Simulation summary

HSE06 run on monoclinic gallium(III) oxide, Hf(Ga)-Be(Ga), charge +1, spin 1/2, on the Ga site with 4 O at a mean 1.84 Å and the Ga site with 6 O at a mean 2.00 Å, about C1 symmetry, nucleus: Ga with 6 O at 1.92 to 2.11 Å, 2.11 Å from the atom with the most spin (remark: the isotropic part lacks core polarization) finished: principal value of A(⁶⁹Ga) closest to zero = -44.8 MHz, ⁶⁹Ga principal hyperfine coupling constant (second largest in magnitude) = -45.2 MHz, gallium-69 hyperfine parameter along the principal axis of strongest coupling = -47.4 MHz
HSE06 run on wurtzite gallium nitride [P6₃mc], In(Ga)-B(Ga), charge +1, spin 1/2, about C1 symmetry, nucleus: Ga with 4 N at 1.93 to 1.95 Å, 1.93 Å from the atom with the most spin, the lower in isotropic coupling's size of 2 such (remark: the isotropic part lacks core polarization) finished: principal value of A(⁶⁹Ga) closest to zero = -97.6 MHz, ⁶⁹Ga principal hyperfine coupling constant (second largest in magnitude) = -98.2 MHz, gallium-69 hyperfine parameter along the principal axis of strongest coupling = -99.8 MHz